First-principles data

## (0001) surface of β-Si3N4 covered by 6.0 NH2 and 6.0 NH per nm², reaction N-Hf(C5H5)(NMe2)2* + N2H4 → N-Hf(C5H5)(NMe2)(NHNH2)* + HNMe2 (co-reactant's ligand exchange; following N-H* + HfCp(NMe2)3 → N-Hf(C5H5)(NMe2)2* + HNMe2; the grafted Hf is bonded to one NH of the surface), 1.50 nm² cell
r²SCAN+rVV10 results
H-N distance at the transition state (a bond that the reaction forms): 1.24 Å
Hf-N distance at the transition state (a bond that the reaction forms): 2.39 Å
N-H distance at the transition state (a bond that the reaction breaks): 1.32 Å
Hf-N distance at the transition state (a bond that the reaction breaks): 2.33 Å
lower bound on the transition state's imaginary frequency: 990 cm-1